Q: What does r2SCAN meta-GGA give for InW$_{3}$ (space group Fm-3m, No. 225) (remark: doubtful: the cell and its end members may not have kept one structure)?
A: The alloy formation energy referenced to the Im-3m phases of tungsten and indium is 561.5 meV atom⁻¹.